Computed values

r2SCAN+D3(BJ) gives Ta at the Zr position (next to 6 Se) in Zr2TiS2Se4 in P3m1 (substitution level 1/8) a lattice parameter a of 3.641 angstrom, a unit-cell edge length c of 18.04 angstrom, an avg. dopant–NN distance (6 neighbors) of 2.595 angstrom and an atomic volume change ΔΩ/Ω0 of -1.630 %.
DFT (r2SCAN) gives Rh substituting for Ge in Cu2ZnGeTe4 in I-4 (1 in 4) a lattice parameter a of 6.024 angstrom, a unit-cell edge length c of 11.86 angstrom, an avg. dopant–NN distance (4 neighbors) of 2.555 angstrom and an atomic volume change ΔΩ/Ω0 of -1.133 %.
DFT (PBEsol) gives Pt2AgSn4 in R-3m a lattice parameter a of 4.383 angstrom and a unit-cell edge length c of 27.52 angstrom.
DFT (r2SCAN) gives corundum-type Ti2O3 in R-3c a lattice parameter a of 5.094 angstrom, a unit-cell edge length c of 13.77 angstrom, a density of 4.628 g/cm^3, a mean nearest-neighbour (NN) spacing of 2.013 angstrom and a closest atom–atom distance of 2.013 angstrom. In the lab, it shows a = 5.16, c = 13.57 Å and a density of 4.6 g/cm³ (hexagonal, theoretical density).
DFT (PBEsol) gives Pb substituting for Bi in U3Bi4 in I-43d (12.5% Pb) a lattice parameter a of 9.215 angstrom, an avg. dopant–NN distance (9 neighbors) of 3.290 angstrom and an atomic volume change ΔΩ/Ω0 of -0.011 %.
DFT (r2SCAN) gives Hf2Ir in I4/mcm a lattice parameter a of 6.424 angstrom and a unit-cell edge length c of 5.740 angstrom.
DFT (r2SCAN) gives ordered CdSe0.5Te0.5 in Cm a lattice parameter a of 30.33 angstrom, a length of lattice vector b of 4.493 angstrom, a unit-cell edge length c of 7.764 angstrom and a β (conventional cell) of 104.8 °.
hybrid DFT (HSE06) predicts that Ge2Si in P-3m1 has a lattice parameter a of 3.958 angstrom, a unit-cell edge length c of 9.693 angstrom, a density of 4.377 g/cm^3, a mean nearest-neighbour (NN) spacing of 2.415 angstrom and a minimum interatomic distance excluding H atoms of 2.401 angstrom.